{"formula": "NbTe2Cl2", "sg": "C2/m", "xc": "r2SCAN+rVV10", "remark": "doubtful: it includes the strain energy of another functional's geometry", "formation energy [eV atom⁻¹]": -0.92}
{"formula": "monoclinic Sr2Ca4TeSe2S3", "sg": "C2, No. 5", "xc": "r2SCAN", "formation energy [eV atom⁻¹]": -2.30}
{"formula": "trigonal Zr2Nb2VN5", "sg": "P3m1, No. 156", "xc": "MS-PBEl", "formation energy [eV atom⁻¹]": -1.10}
{"formula": "rhombohedral CaNiCu2", "sg": "R3m, No. 160", "xc": "LDA", "formation energy [eV atom⁻¹]": -0.07}
{"formula": "triclinic RbLi2InBrCl5", "sg": "P1, No. 1", "xc": "PBEsol", "formation energy [eV atom⁻¹]": -1.63}
{"formula": "tetragonal Sb4BNAs4", "sg": "I-4, No. 82", "xc": "MACE-MPA-0 (machine-learned potential)", "formation energy [eV atom⁻¹]": 0.26}
{"formula": "cubic HfNb3C4", "sg": "Pm-3m, No. 221", "xc": "PBEsol", "formation energy [eV atom⁻¹]": -0.73}
{"formula": "rhombohedral Sr2AuO2F", "sg": "R-3m, No. 166", "xc": "r2SCAN", "formation energy [eV atom⁻¹]": -2.58}
{"formula": "tetragonal BeHg4S5", "sg": "I-4, No. 82", "xc": "HSE06", "formation energy [eV atom⁻¹]": -0.41}
{"formula": "SrBrI", "sg": "P4/nmm", "xc": "AM05", "formation energy [eV atom⁻¹]": -2.10}
{"formula": "cubic ZrRh3B", "sg": "Pm-3m, No. 221", "xc": "HSE06", "formation energy [eV atom⁻¹]": -0.98}
{"formula": "tetragonal SnGeP2", "sg": "I-42d, No. 122", "xc": "r2SCAN", "formation energy [eV atom⁻¹]": 0.18}
{"formula": "rhombohedral Ga4Al3P4As3", "sg": "R3m, No. 160", "xc": "MACE-MPA-0 (machine-learned potential)", "formation energy [eV atom⁻¹]": -0.46}
{"formula": "rhombohedral RbTlTe", "sg": "R3m, No. 160", "xc": "PBEsol", "formation energy [eV atom⁻¹]": -0.59}
{"formula": "triclinic RbPCl3F", "sg": "P1, No. 1", "xc": "HSE06", "formation energy [eV atom⁻¹]": -1.52}
{"formula": "orthorhombic zinc orthostannate (Zn2SnO4)", "sg": "Cmmm, No. 65", "xc": "optB88-vdW", "formation energy [eV atom⁻¹]": -1.66}